Calculated properties

1. BiSbTe3 in R3m, sheet, 1L: HSE06@PBE computed band gap 1.23 eV
2. Al2Ga3P2As3(100) in Imm2, t_film = 4.0 Å: HSE06@PBE computed smallest direct gap 2.567 eV
3. Al7P6As in Cm, neutral vacancy on the aluminum sublattice (site 3 of 7), supercell size: 42 atoms: DFT-PBEsol mean outward shift of the defect site's first shell of neighbours -0.162 Å, largest shift of a host atom 0.213 Å
4. K2Na2SiGeAs4 in C2: TPSS computed band gap 0.83 eV
5. γ-Si3N4, neutral vacancy on the silicon sublattice (6-fold site), 28-atom supercell, N-rich conditions: LAK (remark: doubtful: it includes the strain energy of another functional's geometry) formation energy 7.11 eV
6. rock-salt ZrN in Fm-3m, (110) surface, 11.4 Å film: optB88-vdW work function 3.14 eV; vs expt.: ZrN (Fm-3m): work function = 3.9 eV
7. Hf2Ge3SiN8 in Pm: AM05 formation energy -0.74 eV/atom
8. Mo2Ta2SSe7 in P3m1, neutral vacancy on the molybdenum sublattice (site 2 of 2), supercell size: 36 atoms: DFT-PBEsol density of states within about 0.4 eV of the Fermi level 0.611 states/eV per atom
9. C15 Ni2Y, nickel-site rhodium, sublattice concentration 1/16: DFT-PBE substitution energy -0.60 eV
10. PtCoTi2Si2(010) in P21/m, t_film = 5.6 Å: DFT-PBE work function 4.34 eV
11. HgZn3S4 in Cm, (010) surface, 7.7 Å film: LAK (remark: doubtful: it includes the strain energy of another functional's geometry) surface energy 0.39 J/m2
12. Ti3WSe5TeS2 in P3m1: optB88-vdW (remark: doubtful: it includes the strain energy of another functional's geometry) energy of mixing from WTi3Se5Te3 and WTi3Se5S3 in the P3m1 structure -7.925 meV/atom
13. Ge3Si7 in P1, neutral vacancy on the silicon sublattice (site 2 of 7), 30-atom supercell, Ge-rich conditions: DFT-PBEsol (remark: doubtful: it includes the strain energy of another functional's geometry) formation energy 3.36 eV
14. In2GaSb2As in Cm, (010) surface, 4.5 Å film: PBE+D3(BJ) electron affinity 3.55 eV
15. GeSi2O6 in C2: DFT-PBEsol volume 13.1 Å³/atom
16. Pt4Ni2Si3 in Amm2: DFT (LDA) density of states within about 0.4 eV of the Fermi level 0.285 states/eV per atom